DFT results

Ag2MgSiS4 [I-4]
functional: r2SCAN shifted to the HSE06 gap
refractive index n (λ → ∞): 2.27
high-frequency relative permittivity: 5.13
RI at 589 nm: 2.37
zero-frequency electronic birefringence Δn(0): 0.053
refractive-index anisotropy at 589 nm: 0.061
reciprocal dispersive power: 17

CdMoO2(PO4) [P21/c]
functional: r2SCAN+U shifted to the HSE06 gap
refractive index n (λ → ∞): 1.96
high-frequency relative permittivity: 3.83
RI at 589 nm: 2.01
zero-frequency electronic birefringence Δn(0): 0.072
refractive-index anisotropy at 589 nm: 0.081
reciprocal dispersive power: 22

MgIn2HfO6 [R3]
functional: r2SCAN shifted to the HSE06 gap
refractive index n (λ → ∞): 1.96
high-frequency relative permittivity: 3.83
RI at 589 nm: 2.00
zero-frequency electronic birefringence Δn(0): 0.051
refractive-index anisotropy at 589 nm: 0.055
reciprocal dispersive power: 35

LiVPO4 [Cmcm]
functional: r2SCAN+U shifted to the HSE06 gap
refractive index n (λ → ∞): 1.73
high-frequency relative permittivity: 2.99
RI at 589 nm: 1.75
zero-frequency electronic birefringence Δn(0): 0.046
refractive-index anisotropy at 589 nm: 0.051
reciprocal dispersive power: 58

V2AtBr5 [C2]
functional: r2SCAN+U+rVV10 shifted to the HSE06 gap
refractive index n (λ → ∞): 2.21
high-frequency relative permittivity: 4.90
RI at 589 nm: 2.34
zero-frequency electronic birefringence Δn(0): 0.228
refractive-index anisotropy at 589 nm: 0.746
direct absorption onset at α = 1 μm⁻¹: 1.98 eV

CsRbPbF6 [P312]
functional: r2SCAN shifted to the HSE06 gap
refractive index n (λ → ∞): 1.42
high-frequency relative permittivity: 2.03
RI at 589 nm: 1.44
zero-frequency electronic birefringence Δn(0): 0.014
refractive-index anisotropy at 589 nm: 0.015
reciprocal dispersive power: 52

Ca3PbTi4O12 [Pm]
functional: r2SCAN shifted to the HSE06 gap
refractive index n (λ → ∞): 2.32
high-frequency relative permittivity: 5.36
RI at 589 nm: 2.42
zero-frequency electronic birefringence Δn(0): 0.041
refractive-index anisotropy at 589 nm: 0.049
reciprocal dispersive power: 17

Ca2ScMoO6 [C2/m]
functional: r2SCAN+U shifted to the HSE06 gap
refractive index n (λ → ∞): 2.21
high-frequency relative permittivity: 4.90
RI at 589 nm: 2.32
zero-frequency electronic birefringence Δn(0): 0.082
refractive-index anisotropy at 589 nm: 0.090
direct absorption onset at α = 1 μm⁻¹: 2.66 eV

KNiAsO4·H2O [Pmn2_1]
functional: r2SCAN+U shifted to the HSE06 gap
refractive index n (λ → ∞): 1.70
high-frequency relative permittivity: 2.88
RI at 589 nm: 1.72
zero-frequency electronic birefringence Δn(0): 0.031
refractive-index anisotropy at 589 nm: 0.033
reciprocal dispersive power: 48

VCl3·6H2O [P2_1/c]
functional: r2SCAN+U+rVV10 shifted to the HSE06 gap
refractive index n (λ → ∞): 1.60
high-frequency relative permittivity: 2.57
RI at 589 nm: 1.62
zero-frequency electronic birefringence Δn(0): 0.078
refractive-index anisotropy at 589 nm: 0.084
reciprocal dispersive power: 47

BaNpO4(OH)·H2O [P-1]
functional: r2SCAN shifted to the HSE06 gap with spin–orbit coupling
refractive index n (λ → ∞): 1.84
high-frequency relative permittivity: 3.39
RI at 589 nm: 1.88
zero-frequency electronic birefringence Δn(0): 0.209
refractive-index anisotropy at 589 nm: 0.224
reciprocal dispersive power: 27

FrAs4O6Cl [P6/mmm]
functional: r2SCAN+rVV10 shifted to the HSE06 gap
refractive index n (λ → ∞): 1.88
high-frequency relative permittivity: 3.55
RI at 589 nm: 1.93
zero-frequency electronic birefringence Δn(0): 0.120
refractive-index anisotropy at 589 nm: 0.134
reciprocal dispersive power: 29

Cs4ZnSb2 [R-3m]
functional: r2SCAN+rVV10 shifted to the HSE06 gap
refractive index n (λ → ∞): 2.33
high-frequency relative permittivity: 5.43
RI at 589 nm: 2.95
zero-frequency electronic birefringence Δn(0): 0.419
refractive-index anisotropy at 589 nm: 0.880
direct absorption onset at α = 1 μm⁻¹: 2.09 eV

KAgCoCl5 [C2/c]
functional: r2SCAN+U+rVV10 shifted to the HSE06 gap
refractive index n (λ → ∞): 2.45
high-frequency relative permittivity: 5.99
RI at 589 nm: 1.73
zero-frequency electronic birefringence Δn(0): 1.384
refractive-index anisotropy at 589 nm: 0.701
direct absorption onset at α = 1 μm⁻¹: 1.24 eV

BiInSe2 [R3m]
functional: r2SCAN+rVV10 shifted to the HSE06 gap
refractive index n (λ → ∞): 4.44
high-frequency relative permittivity: 19.7
RI at 589 nm: 4.91
zero-frequency electronic birefringence Δn(0): 0.414
refractive-index anisotropy at 589 nm: 0.045
direct absorption onset at α = 1 μm⁻¹: 0.61 eV

Ca3SbP [Pmmn]
functional: r2SCAN+rVV10 shifted to the HSE06 gap
refractive index n (λ → ∞): 2.89
high-frequency relative permittivity: 8.35
RI at 589 nm: 3.83
zero-frequency electronic birefringence Δn(0): 0.141
refractive-index anisotropy at 589 nm: 1.078
direct absorption onset at α = 1 μm⁻¹: 1.64 eV

Sc(BH4)3 [Fm-3c]
functional: r2SCAN shifted to the HSE06 gap
refractive index n (λ → ∞): 1.75
high-frequency relative permittivity: 3.06
RI at 589 nm: 1.79
reciprocal dispersive power: 24
direct absorption onset at α = 1 μm⁻¹: 4.93 eV
calculated absorption onset energy minus bandgap: 0.00 eV

Bi2Ge3Te6 [R-3m]
functional: r2SCAN+rVV10 shifted to the HSE06 gap
refractive index n (λ → ∞): 6.07
high-frequency relative permittivity: 36.8
RI at 589 nm: 5.59
zero-frequency electronic birefringence Δn(0): 0.230
refractive-index anisotropy at 589 nm: 0.361
direct absorption onset at α = 1 μm⁻¹: 0.98 eV

Cs2Pb(SO4)2 [R-3m]
functional: r2SCAN shifted to the HSE06 gap
refractive index n (λ → ∞): 1.72
high-frequency relative permittivity: 2.96
RI at 589 nm: 1.74
zero-frequency electronic birefringence Δn(0): 0.003
refractive-index anisotropy at 589 nm: 0.004
reciprocal dispersive power: 53

Cs3USe4 [P2/c]
functional: r2SCAN+rVV10 shifted to the HSE06 gap
refractive index n (λ → ∞): 2.22
high-frequency relative permittivity: 4.94
RI at 589 nm: 2.56
zero-frequency electronic birefringence Δn(0): 0.112
refractive-index anisotropy at 589 nm: 0.291
direct absorption onset at α = 1 μm⁻¹: 2.15 eV

Sc2Br3 [C2/m]
functional: r2SCAN+rVV10 shifted to the HSE06 gap
refractive index n (λ → ∞): 2.63
high-frequency relative permittivity: 6.91
RI at 589 nm: 1.83
zero-frequency electronic birefringence Δn(0): 0.091
refractive-index anisotropy at 589 nm: 0.689
direct absorption onset at α = 1 μm⁻¹: 1.26 eV

C10H10Cl4CuN2S [P-1]
functional: r2SCAN+rVV10 shifted to the HSE06 gap
refractive index n (λ → ∞): 1.82
high-frequency relative permittivity: 3.33
RI at 589 nm: 1.88
zero-frequency electronic birefringence Δn(0): 0.268
refractive-index anisotropy at 589 nm: 0.302
reciprocal dispersive power: 18

GdIrCl6 [C2]
functional: r2SCAN+rVV10 shifted to the HSE06 gap
refractive index n (λ → ∞): 1.96
high-frequency relative permittivity: 3.86
RI at 589 nm: 2.01
zero-frequency electronic birefringence Δn(0): 0.049
refractive-index anisotropy at 589 nm: 0.058
reciprocal dispersive power: 26

ZnPtF6 [P-31c]
functional: r2SCAN shifted to the HSE06 gap
refractive index n (λ → ∞): 1.73
high-frequency relative permittivity: 2.98
RI at 589 nm: 1.76
zero-frequency electronic birefringence Δn(0): 0.021
refractive-index anisotropy at 589 nm: 0.024
reciprocal dispersive power: 34